Calculated properties

We ran transition-state theory on HSE06-D3(BJ)//r2SCAN+rVV10 on the reaction HfCl4 → HfCl3* + Cl* at a full inhibitor layer of HCOOH (bound by HCOOH + OH* → CHO2* + H2O; 6.7 per nm²) on amorphous HfO2 with 6.7 OH/nm² (1.19 nm² cell, gas at 10 Pa) (remark: not checked against measurements; from a constrained structure, not a true saddle; one patch of a glass that a learned potential made; other bonds change too; with estimated vibrations) and found that its log10 of the rate constant from the adsorbed state in s⁻¹ at 250 °C is -5.4.

When dimethylbis(methylcyclopentadienyl)hafnium adsorbed on amorphous MoO3 with 4.1 OH/nm² (model of the native oxide on Mo) (1.46 nm² cell, gas at 10 Pa) is calculated with transition-state theory on r2SCAN+rVV10 (remark: not checked against measurements; one patch of a glass that a learned potential made), the lg θ_eq for molecular adsorption at 250 °C, with no reactions considered is -5.0.

When the reaction [C8H17O3P]H* + HfCp(NMe2)3 → [C8H17O3P]Hf(C5H5)(NMe2)2* + HNMe2 (HfCp(NMe2)3 = (cyclopentadienyl)tris(dimethylamido)hafnium) at a full inhibitor layer of octylphosphonic acid (bound by OctPO3H2 + NH2* → PC8H18O3* + NH3; 4.3 per nm²), less one molecule per cell, on amorphous Si3N4 with surface densities of 4.3 NH2 and 4.3 NH per nm² (1.16 nm² cell, gas at 10 Pa) is calculated with transition-state theory on optB88-vdW//r2SCAN+rVV10 (remark: not checked against measurements; its edge-sharing tetrahedra may be unusually reactive; one patch of a glass that a learned potential made; the reference layer relaxed to a lower form; the slab has a lower form; with estimated vibrations), the log10 of net reaction events per site per second at 150 °C, disregarding competing reactions is -16.7, the log10 of net reaction events per site per second at 250 °C, disregarding competing reactions is -14.7 and the log10 of net reaction events per site per second at 350 °C, disregarding competing reactions is -13.3.

When the reaction Si-H* + MoF6 → Si-F* + MoHF5 on H-passivated 4H-SiC(0001) with one H atom per top-layer Si (0.98 nm² cell) is calculated with r2SCAN+rVV10 (remark: this method missed its lab check on barriers; an electron probably moves on adsorption; on the hexagonally stacked one of this polytype's two terraces), the ΔE‡ (from the adsorbed state) is 1.29 eV.

We ran transition-state theory on rev-vdW-DF2//r2SCAN+rVV10 on the reaction Ge-H* + Ru(tmm)(CO)3 → Ge-Ru(CO)3(tmm·H)* (Ru(tmm)(CO)3 = tricarbonyl(trimethylenemethane)ruthenium) at a full inhibitor layer of (dimethylamino)trimethylsilane (bound by SiMe3(NMe2) + H* → SiC3H9* + C2H7N; 3.3 per nm²) on Si0.5Ge0.5(100) with OH on each dimer's Si and H on its Ge, on alternate sides of the row (1.22 nm² cell, gas at 10 Pa) (remark: not checked against measurements; a structure isn't fully relaxed; from a constrained structure, not a true saddle; one random arrangement of the alloy; with estimated vibrations) and found that its k_B T² d ln k/dT for the reaction from the adsorbed state at 250 °C is 4.69 eV, its log10 of the rate constant from the adsorbed state in s⁻¹ at 250 °C is -32.4 and its log10 of the reaction probability per impingement at T = 250 °C is -47.1.

When the reaction N-H* + Hf(NEtMe)4 → N-Hf(NEtMe)3* + HNEtMe (Hf(NEtMe)4 = tetrakis(ethylmethylamido)hafnium) on 2×1 reconstruction of Si(100) with one NH2 and one H coadsorbed on each dimer and NH2 at the same end of every dimer in a row (1.18 nm² cell, gas at 10 Pa) is calculated with transition-state theory on optB88-vdW//r2SCAN+rVV10 (remark: r2SCAN+rVV10 missed its lab check on sticking probabilities; crowded by its periodic images), the log10 of net reaction events per site per second at 150 °C, disregarding competing reactions is 4.1, the log10 of net reaction events per site per second at 250 °C, disregarding competing reactions is 3.3, the log10 of net reaction events per site per second at 350 °C, disregarding competing reactions is 2.0 and the log10 of net reaction events per site per second at 450 °C, disregarding competing reactions is 1.0.

We ran transition-state theory on rev-vdW-DF2//r2SCAN+rVV10 on the reaction Mo(MeCp)(CO)2(NO) → Mo(MeCp)(CO)(NO)* + CO (Mo(MeCp)(CO)2(NO) = dicarbonyl(methylcyclopentadienyl)(nitrosyl)molybdenum) at a full inhibitor layer of bis(dimethylamino)dimethylsilane (bound by SiMe2(NMe2)2 + H* → SiC4H12N* + C2H7N; 2.1 per nm²) on amorphous SiO2 with 4.1 OH per nm² (1.45 nm² cell, gas at 10 Pa) (remark: not checked against measurements; an unconfirmed saddle; one patch of a glass that a learned potential made; the slab has a lower form; with estimated vibrations) and found that its log10 of the rate constant from the adsorbed state in s⁻¹ at 250 °C is -10.5.

When the reaction RuO4 → RuO4* (between the inhibitors) at a full inhibitor layer of thiophene (bound by thiophene → C4H3S* + ½ H2; 4.7 per nm²) on clean (111) facet of Cu (1.48 nm² cell) is calculated with rev-vdW-DF2//r2SCAN+rVV10 (remark: not checked against measurements; the adsorbed precursor is ionized, so this holds only at about one per cell; the inhibitors move aside, over an unknown barrier; the top may be a constrained point on the way into the layer), the ΔE‡ (from the adsorbed state) is 0.61 eV.

When the reaction MoO2Cl2 → MoOCl2* + O* at a full inhibitor layer of butanethiol (bound by BuSH → C4H9S* + ½ H2; 6.1 per nm²) on bare W(110) (1.48 nm² cell) is calculated with r2SCAN+rVV10 (remark: not checked against measurements; the inhibitors move aside, over an unknown barrier; the top may be a constrained point on the way into the layer), the ΔE_TS (vs. separated reactants) is 1.83 eV and the shift of the transition-state energy by the inhibitor, inhibited less uninhibited surface, each at its best site is 6.86 eV.

We ran rev-vdW-DF2//r2SCAN+rVV10 on the reaction Ru(tmm)(CO)3 → Ru(tmm)(CO)2* + CO* (Ru(tmm)(CO)3 = tricarbonyl(trimethylenemethane)ruthenium) at a full inhibitor layer of p-toluidine (bound by toluidine → C7H8N* + ½ H2; 5.6 per nm²), less one molecule per cell, on clean TiN(100) (1.78 nm² cell) (remark: not checked against measurements; from a constrained structure, not a true saddle) and found that its ΔE_TS (vs. separated reactants) is 4.68 eV and its shift of the transition-state energy by the inhibitor, inhibited less uninhibited surface, each at its best site is 4.98 eV.

We ran optB88-vdW//r2SCAN+rVV10 on the reaction [C6H5O3P]H* + MoCl5 → [C6H5O3P]MoCl4* + HCl at a full inhibitor layer of phenylphosphonic acid (bound by PhPO3H2 + OH* → PC6H6O3* + H2O; 3.6 per nm²), less one molecule per cell, on amorphous Al2O3 with 7.2 OH/nm² (1.11 nm² cell) (remark: not checked against measurements; one patch of a glass that a learned potential made; the reference layer relaxed to a lower form; the slab has a lower form) and found that its energy of the separated products relative to the separated reactants is -0.19 eV.

We ran transition-state theory on r2SCAN+rVV10 on the reaction C2F3O2* + H2O → CF3COOH + OH* at a full inhibitor layer of CF3COOH (bound by CF3COOH → C2O2F3* + ½ H2; 6.3 per nm²) on clean (0001) facet of Ru (1.57 nm² cell, gas at 10 Pa) (remark: this method missed its lab check on layers' densities and losses; the loss may only thin the layer) and found that its log10 of net reaction events per site per second at 150 °C, disregarding competing reactions is -1.1, its log10 of net reaction events per site per second at 250 °C, disregarding competing reactions is 0.8, its log10 of net reaction events per site per second at 350 °C, disregarding competing reactions is 0.8 and its log10 of net reaction events per site per second at 450 °C, disregarding competing reactions is 0.7.

We ran r2SCAN+rVV10 on tetrakis(dimethylamido)hafnium adsorbed on hydroxylated (0001) surface of hexagonal La2O3 with 10.0 OH groups per nm² (1.20 nm² cell) (remark: includes a rearrangement of the surface; the slab has a lower form; the surface has many forms, and lower ones may exist) and found that its change in surface dipole moment per simulation cell upon adsorption (positive when its positive end faces outward) is -0.46 e Å, its shift in the adsorption energy due to zero-point vibrations is 0.18 eV and its harmonic entropy change of adsorption, ΔS_ads(250 °C, 1 bar) is -324 J/(mol K).

We ran r2SCAN+rVV10 on the reaction O-[C3H9Si]* + Hf(NMe2)4 → O-Hf(NMe2)3* + [C3H9Si]NMe2 (Hf(NMe2)4 = tetrakis(dimethylamido)hafnium) at a full inhibitor layer of (dimethylamino)trimethylsilane (bound by SiMe3(NMe2) + H* → SiC3H9* + C2H7N; 2.5 per nm²) on a-Si2N2O surface with 1.7 NH2 nm⁻², 3.4 OH nm⁻² and 3.4 NH nm⁻² (1.18 nm² cell) (remark: not checked against measurements; its edge-sharing tetrahedra may be unusually reactive; one patch of a glass that a learned potential made; the slab has a lower form) and found that its ΔE_rxn (separated reactants → adsorbed products) is 1.28 eV and its energy of the separated products relative to the separated reactants is -0.29 eV.

When tetrakis(dimethylamido)molybdenum adsorbed on a-WO3 with 4.1 OH/nm² (W native oxide model) (1.46 nm² cell) is calculated with r2SCAN+rVV10 (remark: one patch of a glass that a learned potential made), the change in surface dipole moment per simulation cell upon adsorption (positive when its positive end faces outward) is 1.47 e Å, the shift in the adsorption energy due to zero-point vibrations is 0.18 eV and the harmonic entropy change of adsorption, ΔS_ads(250 °C, 1 bar) is -253 J/(mol K).

We ran optB88-vdW//r2SCAN+rVV10 on the reaction Hf(NMe2)4 → C8H23HfN4* + H* (by C-H scission, on the surface's metal atoms; Hf(NMe2)4 = tetrakis(dimethylamido)hafnium) on bare cubic TaN(100), distorted (1.54 nm² cell) (remark: not checked against measurements; a structure isn't fully relaxed; its electronic state is in doubt; the ideal slab's distortion is peculiar to this cell) and found that its energy of the adsorbed products relative to the separated reactants, with surface annealing is -4.10 eV.